Computed values

(11$\bar{2}$0) ordered Ta$_{0.5}$Nb$_{0.5}$C surface [P$\bar{6}$m2], 5.5 Å thick film | DFT-PBEsol | mean distance to the closest neighbouring atom: 2.072 Å | slab thickness between the outermost nuclei: 4.108 Å | minimum atomic pair distance r$_{min}$: 2.028 Å
ScTaGaAl, (110) slab, roughly 7 angstroms thick, using the ordered phase's crystallographic axes, outermost aluminum atoms replaced by zinc | DFT-PBEsol | mean distance to the closest neighbouring atom: 2.714 Å | thickness excluding van der Waals radii: 5.128 Å | shortest interatomic distance between a substituted site and the remainder of the film: 2.665 Å